Compound; System; Functional; Remark; Result
breaking of the Si–O bond by an aqueous HF₂⁻ ion in a SiF₃-OSi(NH₂)₃ cluster representing silicon oxynitride; 3 additional explicit H₂O, etchant at 1 mol L⁻¹, associative reaction path; LC-ωPBE-D3(BJ)/SMD//B3LYP-D4; this method missed its lab check; "maximum Gibbs energy rise from the reactants or any minimum to a later transition state at 25 °C 63.4 kJ mol⁻¹; lg(k/s⁻¹) per bond from Eyring theory at 25 °C and c(etchant) = 1 mol/L 1.7"
aqueous cleavage of the Ge-Ge bond of GeH3-GeH3 (a cluster model of germanium) by HF2⁻; 3 extra explicit H2O, [etchant] = 1 M, direct, adduct-free alternative to the lowest pathway found; PBE0-D3(BJ)/SMD//B3LYP-D4; "this method missed its lab check; rough, as a constrained structure stands in for a saddle; ωB97M-V's barriers for Ge and SiGe are far above those from measured etch rates"; maximum Gibbs energy rise from the reactants or any minimum to a later transition state at 25 °C 152.4 kJ mol⁻¹
aqueous oxidation of the Si-C bond of Si(OSiH3)3-CH3 (a cluster model of a low-k organosilicate) by peracetic acid; 3 more waters included explicitly, 1 mol dm⁻³ etchant, oxidation proceeds stepwise; ωB97M-V/C-PCM//B3LYP-D4; "this method missed its lab check; probably too high, as this functional overestimates saddles with a long O-O bond"; "maximum Gibbs energy rise from the reactants or any minimum to a later transition state at 25 °C 181.0 kJ mol⁻¹; lg(k/s⁻¹) per bond from Eyring theory at 25 °C and c(etchant) = 1 mol/L -18.9"
aqueous cleavage of the Si-N bond of Si(NH2)2-NH in the ring Si(NH2)2NH(SiH2NH) (a cluster model of silicon nitride) by water; alternative associative route rather than the lowest found, in neat water with 3 additional explicit waters; PBE0-D3(BJ)/SMD//B3LYP-D4; "this method missed its lab check; ωB97M-V's Si-N barriers are far below those from measured etch rates"; maximum Gibbs energy rise from the reactants or any minimum to a later transition state at 25 °C 62.0 kJ mol⁻¹
the aqueous oxidation of the Si-Si bond of SiF-Si across the dimer of a nine-atom cage cut from Si(100) and capped with H (a cluster model of silicon) by peracetic acid; 3 further explicit waters, etchant at 1 mol/L, multistep oxidation; LC-ωPBE-D3(BJ)/SMD//B3LYP-D4; this method missed its lab check; "maximum Gibbs energy rise from the reactants or any minimum to a later transition state at 25 °C 83.9 kJ mol⁻¹; lg(k/s⁻¹) per bond from Eyring theory at 25 °C and c(etchant) = 1 mol/L -1.9"
the aqueous cleavage of the Ge-Si bond of GeH(GeH3)2-SiH3 (a cluster model of SiGe) by water; 3 further explicit waters, in pure water, direct path with no adduct; ωB97M-V/C-PCM//B3LYP-D4; "this method missed its lab check; ωB97M-V's barriers for Ge and SiGe are far above those from measured etch rates"; "maximum Gibbs energy rise from the reactants or any minimum to a later transition state at 25 °C 218.9 kJ mol⁻¹; log10 of the Eyring rate constant per bond (s⁻¹) in pure water at 25 °C -25.6"
the aqueous oxidation of the Si-Si bond of Si(OSiH3)(SiH3)2-SiH3 (a cluster model of silicon under its native oxide) by HO2⁻; 3 further explicit waters, etchant at 1 mol/L, an alternative to the lowest path found, multistep oxidation; PBE0-D3(BJ)/SMD//B3LYP-D4; this method missed its lab check; maximum Gibbs energy rise from the reactants or any minimum to a later transition state at 25 °C 36.1 kJ mol⁻¹
the aqueous oxidation of the Si-Si bond of SiH(OSiH3)(SiH3)-SiH3 (a cluster model of silicon's native oxide) by H2O2; 3 further explicit waters, etchant at 1 mol/L, multistep oxidation; ωB97M-V/C-PCM//B3LYP-D4; this method missed its lab check; "maximum Gibbs energy rise from the reactants or any minimum to a later transition state at 25 °C 100.9 kJ mol⁻¹; lg(k/s⁻¹) per bond from Eyring theory at 25 °C and c(etchant) = 1 mol/L -4.9"
aqueous cleavage of the Si-N bond of Si(OH)-NH at a corner of the cage Si4(NH)6, whose other corners bear H (a cluster model of silicon nitride) by water; microsolvated by 3 additional waters, in pure water, direct adduct-free channel; LC-ωPBE-D3(BJ)/SMD//B3LYP-D4; "this method missed its lab check; ωB97M-V's Si-N barriers are far below those from measured etch rates"; "maximum Gibbs energy rise from the reactants or any minimum to a later transition state at 25 °C 55.2 kJ mol⁻¹; log10 of the Eyring rate constant per bond (s⁻¹) in pure water at 25 °C 3.1"
wet-etch step in which HBr in water breaks the Ga-O bond of the Ga₂O₃ cluster model Ga(OH)₂(H₂O)-OGa(OH)₂(H₂O); 1 M pre-complexed etchant, +3 explicit H2O, new metal-ligand bond forms first; ωB97M-V/C-PCM//B3LYP-D4; "this method missed its lab check; the metal has fewer neighbors than in many solids, so may react far more easily than its film; the metal may hold too few waters; ωB97M-V's barriers on metals are below measured ones; forms with a further bridge, which can be much lower, were left out"; "maximum Gibbs energy rise from the reactants or any minimum to a later transition state at 25 °C 29.5 kJ mol⁻¹; log10 k (Eyring, per bond, k in s⁻¹, 25 °C, 1 M preassociated etchant) 7.6"
aqueous Al–Sb oxidation reaction between H₂O₂ and the Al(OH)₂(H₂O)–SbH₂ molecular cluster model of AlSb; explicit solvation by 3 extra H2O, etchant conc. 1 M, nonconcerted oxidation, alternate mechanism to the lowest found; LC-ωPBE-D3(BJ)/SMD//B3LYP-D4; "this method missed its lab check; the metal has fewer neighbors than in many solids, so may react far more easily than its film; the metal may hold too few waters; ωB97M-V's barriers on metals are below measured ones"; maximum Gibbs energy rise from the reactants or any minimum to a later transition state at 25 °C 84.7 kJ mol⁻¹
rupture of the Hf–O linkage of Hf(OH)₃-OHf(OH)₃ (a molecular model of HfO₂) in water on attack by HO₂⁻ (whose O–O linkage stays intact); pathway with the entering group first bound to the metal, at 1 M etchant with 3 more explicit waters; r2SCAN-D4/SMD//B3LYP-D4; "this method missed its lab check; the metal has fewer neighbors than in many solids, so may react far more easily than its film; the metal may hold too few waters; ωB97M-V's barriers on metals are below measured ones; forms with a further bridge, which can be much lower, were left out"; "maximum Gibbs energy rise from the reactants or any minimum to a later transition state at 25 °C 56.3 kJ mol⁻¹; lg(k/s⁻¹) per bond from Eyring theory at 25 °C and c(etchant) = 1 mol/L 2.9"